## interstitially incorporated O close to where the SiO2 film meets the 4H-SiC(11-20) substrate, depth of 1.0 Å in amorphous SiO2 from interface 2, 2 Si neighbor(s) in charge state +2, 2 Si neighbor(s) in charge state -2
TASK results
remark: one site in one model; its rebonding leaves an atom further out short of a bond; the same calculation in HSE06 missed its lab check
defect effective U parameter centered on charge state -1: -1.12 eV

## Al vacancy near the interface of SiO2 on the polar faces of Al0.25Ga0.75N, at 5.8 Å into Al0.25Ga0.75N off interface 1, the Al0.25Ga0.75N (0001) metal-polar face bordering SiO2, with bonds to 4 N
DFT-r2SCAN results
remark: one site in one model; the defect moves or rebonds away from this site; not converged with the cell's size; an unsure charge correction; a broken-symmetry spin state; the same calculation in HSE06 missed its lab check
defect effective U parameter centered on charge state +2: -0.31 eV

## interstitial Zn near the a-SiO2/a-InGaZnO4 interface (model 2), 3.9 Å into the amorphous SiO2 from interface 2, bonded to 3 O at charge +2, unbonded at charge 0
HISS results
remark: one site in one model; not converged with the cell's size; its depth differs with its charge; the same calculation in HSE06 missed its lab check
defect effective U parameter centered on charge state +1: -0.77 eV

## interstitial H near the interface of amorphous La2O3 on amorphous SiO2, 2.4 Å into the amorphous SiO2 from interface 1, bonded to 1 O at charge +1, bonded to 1 Si at charge -1
HISS results
remark: one site in one model; includes a wider rearrangement of the stack; not converged with the cell's size; the same calculation in HSE06 missed its lab check
defect effective U parameter centered on charge state 0: -2.00 eV